Relaxed structures from a DFT study of interstitial H near the interface of nitrided SiO2 on the polar faces of 4H-SiC

They can include metastable forms and reference structures, such as a clean host or a free molecule. Learned potentials proposed many of the starting structures, and made any amorphous part.

A periodic cell (C166H7N26O124Si244, charge +1), relaxed in HSE06:
567
Lattice="10.6704 11.089 0 -11.524 11.089 0 -0.4669 -0.38 26.8402" pbc="T T T"
C -3.533 11.785 0.559
C 7.557 11.797 0.555
C 3.289 7.292 0.702
C 0.206 7.942 0.691
C -9.488 13.152 0.727
C 1.603 13.15 0.728
C 2.866 18.377 0.703
C -0.211 19.026 0.695
C -0.966 2.938 0.816
C -4.758 6.516 0.764
N 8.379 8.777 0.819
C -1.392 14.02 0.816
C -5.194 17.598 0.765
C 1.215 5.058 0.882
N -2.721 8.783 0.91
N -5.688 9.563 0.893
N 5.394 9.572 0.889
N -0.553 10.966 0.919
N 10.557 10.973 0.918
N -6.515 12.462 0.949
N 4.576 12.469 0.947
C 0.789 16.145 0.881
N -1.848 5.821 1.03
N -8.639 10.247 0.964
N 2.444 10.25 0.962
N -4.429 14.689 0.993
N 6.668 14.699 0.991
N -7.331 15.368 0.996
N 3.767 15.374 0.996
N -2.274 16.891 1.034
Si -6.065 7.852 1.303
Si 5.017 7.851 1.314
Si 1.987 8.548 1.348
Si -1.051 9.283 1.315
Si -3.99 10.004 1.276
Si 7.036 10.079 1.295
Si -1.794 12.215 1.327
Si 9.305 12.233 1.331
Si -1.384 20.4 1.349
Si 0.769 3.332 1.443
Si 2.944 5.515 1.443
Si -3.05 7.075 1.422
Si -6.948 10.755 1.387
Si 4.116 10.769 1.385
Si -9.922 11.422 1.379
Si 1.144 11.414 1.377
Si -4.84 12.98 1.37
Si 6.245 13.007 1.371
Si -7.761 13.673 1.385
Si 3.328 13.682 1.385
Si 0.34 14.416 1.444
Si 2.522 16.605 1.444
Si 1.586 19.638 1.354
Si -2.321 4.139 1.452
Si -0.161 6.248 1.484
Si -2.748 15.192 1.456
Si -5.689 15.849 1.455
Si 5.415 15.871 1.455
Si -0.578 17.328 1.491
Si -3.496 18.059 1.466
C -6.104 7.771 3.213
C 4.991 7.774 3.216
C 1.991 8.496 3.241
C -0.971 9.236 3.223
C -3.967 10.027 3.201
C 7.141 10.019 3.184
C -1.84 12.22 3.228
C 9.259 12.222 3.225
C 1.565 19.584 3.243
C -1.409 20.322 3.22
C 0.747 3.333 3.306
C -2.266 4.087 3.314
C 2.883 5.564 3.307
C -0.12 6.287 3.332
C -3.119 7.055 3.293
C -6.954 10.731 3.268
C 4.14 10.732 3.264
C -9.944 11.468 3.262
C 1.151 11.467 3.263
C -4.812 12.942 3.258
C 6.285 12.943 3.255
C -7.81 13.679 3.275
C 3.286 13.68 3.275
C 0.32 14.421 3.307
C -2.692 15.171 3.317
C -5.667 15.917 3.315
C 5.429 15.916 3.317
C 2.455 16.653 3.308
C -0.546 17.374 3.333
C -3.544 18.153 3.299
Si 0.304 1.608 3.899
Si 2.454 3.829 3.926
Si -0.55 4.561 3.935
Si -3.541 5.329 3.936
Si 4.58 6.06 3.921
Si 1.589 6.786 3.921
Si -1.409 7.537 3.918
Si -4.398 8.297 3.874
Si 6.688 8.296 3.879
Si -7.384 9.004 3.88
Si 3.702 9.006 3.88
Si 0.72 9.738 3.886
Si -2.259 10.483 3.859
Si 8.841 10.496 3.862
Si -5.245 11.226 3.895
Si 5.844 11.233 3.89
Si -8.232 11.958 3.908
Si 2.856 11.96 3.907
Si -0.128 12.691 3.899
Si -3.117 13.433 3.907
Si 7.98 13.445 3.904
Si -6.097 14.173 3.913
Si 4.997 14.18 3.913
Si 2.027 14.918 3.927
Si -0.975 15.643 3.939
Si -3.97 16.403 3.942
Si 4.157 17.152 3.92
Si 1.168 17.873 3.924
Si -1.827 18.619 3.926
Si 0.305 20.83 3.888
C 0.3 1.606 5.784
C 2.448 3.834 5.804
C -0.549 4.568 5.809
C -3.541 5.324 5.811
C 4.58 6.063 5.801
C 1.587 6.79 5.806
C -1.41 7.536 5.8
C -4.404 8.282 5.778
C 6.694 8.283 5.774
C -7.388 9.003 5.782
C 3.709 9.003 5.78
C 0.726 9.735 5.779
C -2.262 10.478 5.761
C 8.835 10.478 5.757
C -5.249 11.226 5.79
C 5.851 11.223 5.782
C -8.234 11.961 5.796
C 2.863 11.961 5.795
C -0.127 12.695 5.786
C -3.112 13.438 5.793
C 7.985 13.439 5.79
C -6.091 14.182 5.796
C 5.005 14.181 5.796
C 2.02 14.923 5.805
C -0.975 15.657 5.811
C -3.967 16.414 5.811
C 4.153 17.151 5.801
C 1.16 17.879 5.807
C -1.837 18.626 5.8
C 0.297 20.824 5.776
Si 0.736 3.335 6.415
Si -2.264 4.085 6.412
Si 2.875 5.562 6.422
Si -0.129 6.304 6.416
Si -3.119 7.05 6.425
Si -6.102 7.783 6.425
Si 4.991 7.783 6.425
Si 2.005 8.512 6.429
Si -0.98 9.257 6.417
Si -3.968 9.997 6.413
Si 7.128 9.998 6.413
Si -6.955 10.727 6.42
Si 4.139 10.727 6.418
Si -9.942 11.459 6.404
Si 1.154 11.457 6.405
Si -1.834 12.195 6.401
Si 9.263 12.2 6.399
Si -4.817 12.946 6.425
Si 6.28 12.948 6.421
Si -7.796 13.688 6.418
Si 3.301 13.688 6.418
Si 0.31 14.421 6.416
Si -2.69 15.17 6.415
Si -5.674 15.911 6.43
Si 5.425 15.912 6.428
Si 2.451 16.65 6.423
Si -0.553 17.39 6.419
Si -3.546 18.138 6.427
Si 1.582 19.6 6.429
Si -1.407 20.347 6.419
C -1.408 1.102 8.273
C 0.736 3.336 8.291
C -2.27 4.088 8.28
C -5.25 4.821 8.312
C 2.879 5.562 8.296
C -0.133 6.309 8.288
C -3.116 7.045 8.314
C -6.105 7.777 8.312
C 4.993 7.778 8.31
C -9.092 8.511 8.322
C 2.006 8.511 8.322
C -0.978 9.26 8.307
C -3.971 9.994 8.303
C 7.127 9.994 8.3
C -6.958 10.726 8.312
C 4.14 10.727 8.31
C -9.94 11.452 8.279
C 1.157 11.453 8.28
C -1.834 12.192 8.275
C 6.279 12.95 8.306
C -4.818 12.951 8.309
C -7.79 13.692 8.292
C 3.307 13.692 8.292
C 0.309 14.425 8.293
C -2.697 15.178 8.281
C -5.676 15.91 8.312
C 2.451 16.651 8.296
C -0.561 17.398 8.289
C -3.543 18.134 8.312
C -1.405 20.349 8.306
Si -1.005 2.838 8.865
Si -3.966 3.593 8.936
Si 1.164 5.096 8.89
Si -1.829 5.805 8.934
Si -4.825 6.546 8.946
Si -2.685 8.772 8.941
Si -5.677 9.494 8.948
Si 5.42 9.495 8.947
Si -11.64 10.984 8.936
Si -0.543 10.983 8.937
Si -3.537 11.717 8.936
Si 7.56 11.718 8.935
Si -6.527 12.454 8.941
Si 4.57 12.455 8.94
Si -9.488 13.167 8.887
Si 1.609 13.166 8.888
Si -1.431 13.925 8.867
Si -4.393 14.681 8.938
Si 0.738 16.185 8.891
Si -2.256 16.893 8.935
Si -5.253 17.635 8.946
Si -3.112 19.862 8.941
Si -7.809 7.279 8.959
Si 3.287 7.279 8.958
Si 0.291 8.021 8.953
Si -8.667 10.235 8.957
Si 2.43 10.235 8.956
Si -7.38 15.415 8.951
Si 3.718 15.416 8.951
Si -0.135 19.11 8.954
C -1.012 2.835 10.71
C 1.166 5.109 10.748
C -9.478 13.156 10.744
C 1.619 13.156 10.745
C -1.439 13.924 10.712
C 0.739 16.198 10.748
C -3.959 3.598 10.827
C -1.825 5.801 10.832
C -4.822 6.545 10.838
C -2.683 8.78 10.831
C -5.684 9.484 10.845
C 5.414 9.484 10.843
C -11.633 10.992 10.837
C -0.535 10.993 10.838
C -3.536 11.723 10.829
C 7.561 11.723 10.827
C -6.532 12.455 10.832
C 4.566 12.455 10.831
C -4.386 14.687 10.828
C -2.252 16.89 10.832
C -5.249 17.634 10.837
C -3.11 19.869 10.83
C -7.818 7.27 10.861
C 3.28 7.27 10.861
C 0.279 8.018 10.858
C -8.674 10.229 10.863
C 2.423 10.229 10.863
C -7.377 15.418 10.855
C 3.72 15.418 10.855
C -0.149 19.107 10.857
Si 0.732 3.335 11.139
Si 0.305 14.424 11.14
Si -1.389 1.145 11.434
Si -2.231 4.064 11.435
Si -3.107 7.049 11.433
Si -1.815 12.233 11.435
Si -4.825 12.963 11.439
Si 6.272 12.963 11.438
Si -2.658 15.153 11.436
Si -3.534 18.138 11.434
Si -5.232 4.823 11.477
Si 2.844 5.541 11.49
Si -0.121 6.277 11.488
Si -6.112 7.752 11.492
Si 4.985 7.752 11.492
Si -9.113 8.496 11.485
Si 1.984 8.495 11.484
Si -0.98 9.282 11.474
Si -3.979 10 11.453
Si 7.118 10.001 11.452
Si -6.958 10.727 11.46
Si 4.139 10.727 11.46
Si -9.934 11.485 11.502
Si 1.163 11.485 11.502
Si -7.82 13.69 11.46
Si 3.277 13.69 11.46
Si -5.659 15.911 11.478
Si 2.417 16.63 11.49
Si -0.548 17.366 11.489
Si -1.407 20.371 11.474
C 0.733 3.33 12.861
C 0.307 14.419 12.862
C -1.371 1.173 13.329
C -3.099 7.061 13.295
C -3.99 10.011 13.336
C 7.107 10.011 13.335
C -6.962 10.713 13.348
C 4.135 10.713 13.347
C -1.797 12.262 13.33
C -4.842 12.976 13.306
C 6.256 12.975 13.304
C -3.526 18.15 13.295
C -2.194 4.05 13.35
C -5.191 4.833 13.389
C 2.823 5.502 13.425
C -0.129 6.252 13.438
C -6.13 7.722 13.411
C 4.967 7.722 13.411
C -9.132 8.486 13.367
C 1.966 8.485 13.367
C -0.987 9.315 13.381
C -7.837 13.703 13.366
C 3.26 13.703 13.366
C -2.621 15.14 13.351
C -5.618 15.922 13.39
C 2.396 16.592 13.425
C -0.556 17.342 13.439
C -1.414 20.404 13.38
C -9.934 11.508 13.486
C 1.164 11.507 13.486
Si 0.357 1.842 13.885
Si -2.692 2.359 13.919
Si 2.209 3.737 13.878
Si -0.374 4.383 13.89
Si -3.432 5.333 13.917
Si -7.416 8.984 13.924
Si 3.681 8.984 13.924
Si -2.297 10.557 13.941
Si 8.8 10.557 13.939
Si -5.271 11.253 13.941
Si 5.826 11.253 13.94
Si -0.07 12.931 13.886
Si -3.118 13.448 13.92
Si 1.783 14.826 13.879
Si -0.8 15.472 13.891
Si -3.859 16.423 13.918
Si -1.42 7.585 13.952
Si -4.399 8.266 13.964
Si 6.698 8.266 13.963
Si -8.191 11.98 14
Si 2.907 11.98 14
Si -6.104 14.219 13.987
Si 4.994 14.219 13.985
Si -1.848 18.674 13.952
Si -6.546 5.962 14.051
Si 4.551 5.962 14.052
Si 1.565 6.734 14.079
Si -10.382 9.745 14.062
Si 0.716 9.745 14.062
Si 1.139 17.824 14.08
C 0.733 3.3 15.174
C 0.307 14.389 15.175
H -4.384 8.261 15.444
H 6.713 8.262 15.443
O -3.134 5.457 15.528
O -7.617 8.945 15.545
O 3.482 8.943 15.545
O -3.562 16.548 15.529
O -2.71 2.192 15.557
O -2.552 10.744 15.573
O 8.546 10.742 15.572
O -7.885 12.064 15.622
O 3.213 12.064 15.621
O -3.137 13.283 15.557
O 4.552 5.676 15.692
N -1.59 7.78 15.663
N -5.227 11.507 15.682
N 5.871 11.506 15.681
N -6.152 14.197 15.747
N 4.946 14.197 15.745
O 4.123 16.765 15.69
N -2.019 18.87 15.664
N 0.734 9.43 15.806
N 0.304 20.521 15.805
N 1.633 6.8 15.857
N 1.205 17.892 15.859
Si -3.606 11.849 16.184
Si 7.492 11.847 16.183
H 0.716 3.271 16.262
Si -8.972 8.448 16.282
Si 2.128 8.443 16.281
Si -6.471 12.56 16.285
Si 4.628 12.561 16.284
H 0.291 14.361 16.262
Si -2.101 6.322 16.423
Si -2.53 17.412 16.424
O -0.73 5.448 16.688
Si -0.617 8.779 16.69
Si -6.509 15.587 16.731
Si 4.588 15.588 16.728
O -1.158 16.539 16.689
Si -1.047 19.87 16.691
Si 0.613 6.262 17.172
Si 0.184 17.355 17.173
O -4.971 5.181 17.703
O -2.863 6.764 17.747
O 0.03 7.687 17.715
O -5.396 16.268 17.708
O -3.291 17.853 17.749
O -0.399 18.779 17.716
O 2.579 8.444 17.809
O -8.525 8.461 17.811
O -1.314 9.699 17.823
O -3.614 11.963 17.763
O 7.483 11.955 17.763
O -7.595 15.024 17.839
O 3.501 15.024 17.834
O -1.745 20.789 17.825
O -6.625 12.61 17.901
O 4.476 12.611 17.9
Si -4.21 6.346 18.518
Si -4.637 17.434 18.522
O 1.157 5.662 18.601
O 0.728 16.756 18.604
O -5.117 7.676 18.694
O 5.976 7.673 18.701
Si 3.572 13.679 18.748
O 0.291 0.656 18.825
O -0.14 11.75 18.826
Si -7.524 13.679 18.752
O -9.007 13.084 18.97
O 2.092 13.08 18.961
Si -1.078 10.479 19.212
Si -1.505 21.568 19.213
Si 2.466 8.86 19.348
O -5.063 10.34 19.315
O 6.037 10.333 19.322
Si -3.898 11.472 19.264
Si 7.199 11.469 19.264
Si -8.627 8.866 19.352
O -9.016 10.433 19.408
O 2.075 10.426 19.386
Si -9.8 11.839 19.576
Si 1.298 11.835 19.568
Si -5.555 8.839 19.732
Si 5.536 8.835 19.737
O -2.519 10.841 19.772
O 8.581 10.847 19.776
O -3.648 5.799 19.924
O -4.075 16.898 19.933
Si 0.686 6.379 20.019
O -7.144 8.769 19.968
O 3.947 8.772 19.972
Si 0.259 17.475 20.02
O -0.949 6.204 20.124
O 1.431 7.84 20.079
O -4.101 12.816 20.135
O 6.986 12.811 20.134
O -1.376 17.305 20.129
O 1.007 18.933 20.082
O -6.9 13.879 20.222
O 4.193 13.884 20.218
O -0.376 9.829 20.561
O -0.805 20.918 20.564
Si -2.287 5.506 20.746
Si -2.712 16.605 20.751
O -2.168 3.878 20.859
O -2.593 14.979 20.869
O -4.881 8.463 21.143
O 6.202 8.456 21.155
O -10.121 11.976 21.173
O 0.992 11.968 21.167
Si -3.181 2.7 21.331
Si -3.602 13.793 21.334
O 1.198 5.671 21.392
O 0.767 16.764 21.393
Si -6.391 13.702 21.739
Si 4.7 13.705 21.735
Si -10.891 10.694 21.829
Si 0.21 10.694 21.825
O -4.973 14.472 21.89
O 6.121 14.468 21.89
O -2.528 6.11 22.217
O -3.48 10.417 22.163
O 7.616 10.403 22.164
O -6.081 12.167 22.173
O 5.009 12.167 22.166
O -2.949 17.219 22.225
O -2.463 1.827 22.499
Si -4.48 9.206 22.5
Si 6.601 9.208 22.505
O -2.882 12.926 22.5
O -0.573 0.051 22.786
O -9.836 9.934 22.8
O 1.259 9.931 22.801
O -0.993 11.155 22.774
O -7.52 14.217 22.759
O 3.569 14.212 22.756
Si 1.298 5.783 22.994
Si -2.55 11.421 23.001
Si 8.542 11.414 23
Si 0.873 16.87 22.994
O -5.761 9.816 23.264
O 5.33 9.827 23.276
O -3.751 8.151 23.434
O 1.854 4.379 23.535
Si -3.362 6.6 23.486
O 2.34 6.926 23.458
O 7.319 8.155 23.459
Si -6.231 11.327 23.545
Si 4.853 11.339 23.543
O 1.415 15.46 23.529
Si -3.788 17.698 23.491
O 1.912 18.009 23.462
O -4.696 5.705 23.685
O -5.105 16.784 23.702
O -0.086 6.11 23.751
O -0.515 17.199 23.754
O -7.79 11.306 23.885
O 3.297 11.314 23.886
Si 3.198 3.666 24.036
Si 2.764 14.756 24.032
Si -9.058 10.366 24.158
Si 2.031 10.369 24.16
O -2.898 11.109 24.57
O 8.18 11.1 24.572
O -6.514 7.32 24.699
O 4.585 7.317 24.683
O 4.21 4.679 24.796
Si -5.803 5.868 24.837
Si 5.295 5.866 24.836
O -2.452 6.532 24.801
Si -8.108 7.528 24.799
Si 2.989 7.532 24.793
O -5.379 11.955 24.794
O 5.708 11.972 24.791
O 3.769 15.778 24.781
O -2.872 17.673 24.815
O -8.542 9.058 24.93
O 2.563 9.064 24.93
Si -0.967 6.051 25.103
O -10.005 11.232 25.135
O 1.084 11.236 25.134
O -8.872 13.637 25.072
O 2.222 13.639 25.073
Si -1.392 17.14 25.103
O -0.044 2.168 25.233
O -0.47 13.278 25.23
O -2.816 2.369 25.365
O -3.249 13.453 25.371
O -1.114 4.474 25.49
Si -3.917 11.95 25.52
Si 7.17 11.971 25.508
O -1.571 15.572 25.493
Si 1.436 1.662 25.687
Si 1.005 12.755 25.688
Si -1.354 2.917 25.839
Si -1.79 14.003 25.839
O 2.551 6.723 26.14
O -0.294 7.139 26.14
O 2.106 17.812 26.142
O -0.737 18.244 26.143
O -4.99 5.871 26.226
O -5.401 17.003 26.225
H 0.788 4.684 26.633
H 0.361 15.771 26.632
H -3.591 19.396 26.634
